Simulation summary

crystal, space group, case, theory, remark, result
moganite (SiO2), C2/c, "As on Si's site, site 8f at 0.17 0.25 0.15", DFT-HSE06, -, (+1/0) charge transition level above the VBM 4.35 eV; donor ionization energy (+1/0) 3.42 eV; acceptor ionization energy (0/-1) 4.50 eV; (0/-1) charge transition level below the CBM 3.28 eV
CuAu-I ordered InGaAs2, P-4m2, Si on Ga's site, r2SCAN+rVV10 with HSE06 band edges, -, (+1/0) charge transition level above the VBM 0.70 eV; donor ionization energy (+1/0) 0.00 eV
calcium fluoride, Fm3̄m, Hᵢ–Hᵢ center, DFT-HSE06, -, (+2/0) charge transition level above the VBM 3.95 eV; (+2/0) charge transition level below the CBM 5.51 eV; (0/-2) charge transition level above the VBM 7.98 eV; (0/-2) charge transition level below the CBM 1.47 eV
GeSb₄Se₇, P3̄m1, "V_Sb, 2d (1/3, 2/3, z) with z = 0.15", DFT-HSE06, -, acceptor ionization energy (0/-1) 0.00 eV; (0/-1) charge transition level below the CBM 0.39 eV; (-1/-2) charge transition level above the VBM 0.00 eV; (-1/-2) charge transition level below the CBM 0.39 eV; (-2/-3) charge transition level above the VBM 0.00 eV; (-2/-3) charge transition level below the CBM 0.39 eV
Cu2CdGeSe2S2, Fmm2, In on Cd's site, DFT-HSE06, -, (+1/0) charge transition level above the VBM 1.21 eV; donor ionization energy (+1/0) 0.01 eV
InGa₂N₃, Cmc2₁, Si_Ga, DFT-HSE06, further charges may be stable, (+1/0) charge transition level above the VBM 2.15 eV; donor ionization energy (+1/0) 0.02 eV
BN, F-43m, Be on B's site next to C on B's site, DFT-r2SCAN, -, (0/-2) charge transition level above the VBM 5.03 eV
LaZnPO, P4/nmm, O_P, DFT-HSE06, -, (+1/-1) charge transition level above the VBM 1.19 eV; (+1/-1) charge transition level below the CBM 0.25 eV
m-hafnia, -, Oᵢ, PBE0, -, (+2/+1) charge transition level above the VBM 1.28 eV; (+1/0) charge transition level above the VBM 1.28 eV; (0/-2) charge transition level above the VBM 2.87 eV
Ge₄TeSe₃, Pmn2₁, "V_Se, 2a site at (0, 0.76, 0.03)", r2SCAN+rVV10 with HSE06 band edges, "further charges may be stable; By its imaginary polar vibration the perfect crystal would distort at 0 K, and these numbers are for the undistorted form", (+2/-2) charge transition level above the VBM 0.10 eV; (+2/-2) charge transition level below the CBM 0.78 eV
Na₂Ca₃B₅O₈(SO₄)₂(OH)₂Cl, C2/c, Mg_Na, r2SCAN with HSE06 band edges, -, (+1/0) charge transition level above the VBM 6.42 eV; donor ionization energy (+1/0) 1.09 eV; acceptor ionization energy (0/-1) 6.77 eV; (0/-1) charge transition level below the CBM 0.74 eV
CaSeO4, I41/a, interstitial Li, r2SCAN with HSE06 band edges, further charges may be stable, (+1/0) charge transition level above the VBM 4.29 eV; donor ionization energy (+1/0) 1.48 eV